With GAM, we obtain for PtCo2Rh3Al6 [No. 65] (remark: doubtful: it includes the strain energy of another functional's geometry) an excess enthalpy over a mechanical mixture of Cmmm PtCo5Al6 and Cmmm PtRh5Al6 of 4.934 meV atom⁻¹.